[r2SCAN] SrCrMn2F8 [Cmmm], (100) surface, 10.5 Å film (remark: not the ground state): magnetic moment per atom = 1.17 μ_B/atom
[r2SCAN] MgAu6Zn5 [C2/m], neutral Zn vacancy (site 2 of 3), 24-atom cell, from the pure elements: defect formation enthalpy ΔHf = 0.50 eV
[HSE06] CaMg5La2 [C2/m]: DOS near EF (about ±0.4 eV) = 0.657 states/eV per atom
[r2SCAN] Mn2RuAl5 [Imm2] (remark: doubtful: it includes the strain energy of another functional's geometry): mixing enthalpy with respect to P4/mmm Mn3Al5 and P4/mmm Ru3Al5 = -1.613 meV atom⁻¹
[MACE-MPA-0 (machine-learned potential)] Ti6Pb2O [P-3m1], (10-10) face, t_film = 15.4 Å: γ_surf = 1.17 J/m2
[optB88-vdW] RuCo2Cu2Al5 [Amm2]: magnetic moment per atom = 0.04 μ_B/atom
[DD-RSH-CAM+SOC] CsAuTe [Pmma], neutral gold-on-cesium antisite defect (Au_Cs), 24 atoms/cell: theoretical max. energy gap near EF = 2.710 eV, theoretical gap between the highest occupied and lowest unoccupied levels = 2.710 eV
[PBEsol] GeSi2O6 [C2/c], (001) face, t_film = 9.0 Å: γ_surf = 1.82 J/m2
[r2SCAN] ordered ZnS0.6Se0.4 [Imm2], (010) face, t_film = 9.7 Å: E_vac − E_CBM = 3.46 eV
[r²SCAN+rVV10] ordered Ba2AsCl0.5I0.5 [P2/m], neutral chlorine-site vacancy (V_Cl), 32 atoms/cell: total spin moment per cell = 1 Bohr magnetons, largest local magnetic moment (spin contribution) = 0.019 Bohr magnetons
[r2SCAN] At2Br, iodine-on-bromine substitution (I_Br) in a sheet, substitution level 1/12 (remark: doubtful): ionization potential (IP) = 6.17 eV
[PBEsol] RuCu2Al3 [P4/mmm]: elastic tensor component C33 = 225.7 GPa, elastic tensor component C44 = 106.3 GPa, Hill-averaged Poisson ratio = 0.273, speed of sound (longitudinal, polycrystalline) = 6.371 km/s, S-wave velocity of the polycrystalline material = 3.558 km/s, Debye temperature derived from elastic moduli = 501.2 K
[r2SCAN] Ba4Bi2S [I4/mmm]: formation energy = -1.45 eV/atom
[HSE06] K2TeI4 [I4/mmm], bromine-on-iodine substitution (Br_I), substitution level 1/16: theoretical max. energy gap near EF = 2.389 eV, theoretical gap between the highest occupied and lowest unoccupied levels = 2.389 eV
[HSE06] SnSi5N8 [Pm]: atomic volume = 11.2 A^3/atom
[LDA] B4PAs2Sb [Pmm2], silicon-on-phosphorus substitution (Si_P), substitution level 1/8 (remark: doubtful: it includes the strain energy of another functional's geometry): ΔE_sub = 1.06 eV
[LDA] Ti2VSn [P4/mmm], (110) face, t_film = 7.0 Å: DOS near EF (about ±0.2 eV) = 1.313 states/eV per atom
[OFR2] PtSbSe [Pmn21] (remark: doubtful: it includes the strain energy of another functional's geometry): formation energy = -0.44 eV/atom
[r²SCAN+rVV10] Ru2CoPtAl4 [Cmmm]: DOS near EF (about ±0.4 eV) = 0.379 states/eV per atom, DOS spin polarization near EF = -2.46 %, largest local magnetic moment (spin contribution) = 0.869 Bohr magnetons
[PET-MAD-S 1.6 (machine-learned potential)] TiNiSi-type TiPtGe, (010) face, t_film = 3.9 Å: γ_surf = 1.77 J/m2
[AM05] PtPb2 [I4/mcm], (100) surface, 13.9 Å film: γ_surf = 0.57 J/m2
[HSE06] GdCu [Pm-3m], (110) face, t_film = 9.7 Å: theoretical energy band gap = 0.00 eV
[HSE06] inverse Heusler Fe2CoAl, (110) face, t_film = 8.0 Å (remark: doubtful): electron work function = 4.90 eV
[r2SCAN] Pt6PdNi [P4/mmm], neutral Pd-on-Pt antisite (next to 4 Pd and 8 Pt), 32-atom cell (remark: doubtful: the cells may be in different spin or electronic states, so their differences needn't come from the stated change): DOS near EF (about ±0.4 eV) = 1.117 states/eV per atom, DOS spin polarization near EF = -15.40 %, total spin moment per cell = 8.829 Bohr magnetons, largest local magnetic moment (spin contribution) = 1.161 Bohr magnetons